Computed values

Formula; Case; Theory; Minimum W–Rh separation [Å]; Bader charge of the W solute [e]; Expansion normal to the boundary relative to the clean boundary [Å]
W-decorated Σ3(111)/[1-10] coherent twin GB in fcc-Rh; substituting for Rh, 3.2 solute atoms per nm²; r2SCAN; 2.66; 1.16; 0.03